{"compound": "monoclinic HfO2", "space_group": "P21/c", "system": "In on Hf's site next to Si on Hf's site, charge 0, spin 1/2, about C1 symmetry, nucleus: Hf with 7 O at 2.05 to 2.23 Å, 3.1 Å from the atom with the most spin", "method": "HSE06", "remark": "a lower, rearranged state exists; the isotropic part lacks core polarization", "principal component of A(¹⁷⁷Hf) with the smallest absolute value [MHz]": -8.39, "hafnium-177 hyperfine interaction tensor eigenvalue with the middle absolute value [MHz]": -8.52, "¹⁷⁷Hf A-tensor eigenvalue of largest magnitude [MHz]": -9.76}